Computed values

According to r2SCAN, orthorhombic V-Mn-Ga compound VMnGa5 in Cmmm, No. 65 has a Bader partial charge averaged over V sites of 0.74 e, a Bader partial charge averaged over Mn sites of 0.32 e and a Bader partial charge averaged over Ga sites of -0.21 e.

According to r2SCAN+U, triclinic Mn2(PO4)(P2O7) in P-1, No. 2 has a Bader partial charge averaged over Mn sites of 2.05 e, a Bader partial charge averaged over P sites of 3.89 e and a Bader partial charge averaged over O sites of -1.43 e.

According to r2SCAN, rhombohedral Sc2GeP in R-3m, No. 166 has a Bader partial charge averaged over Sc sites of 1.62 e, a Bader partial charge averaged over Ge sites of -1.46 e and a Bader partial charge averaged over P sites of -1.78 e.

At the r2SCAN level, orthorhombic palladium indium phosphide Pd8In2P in Immm, No. 71 shows a Bader partial charge averaged over Pd sites of -0.22 e, a Bader partial charge averaged over In sites of 0.81 e and a Bader partial charge averaged over P sites of 0.14 e.